| formula | symmetry | case | theory | result |
|---|---|---|---|---|
| Cd$_2$Hg$_2$SeTe$_3$(11$\bar{2}$0) surface | P3m1, #156 | film 11.3 angstroms in thickness | DFT (PBEsol) | surface energy 0.17 J/m² |
| Cu$_2$Sb$_2$Se$_5$ | P$\bar{3}$m1, #164 | 2D slab, 1-layer slab | PBEsol+D3(BJ) | density of states within about 0.2 eV of the Fermi level 0.595 states/eV per atom |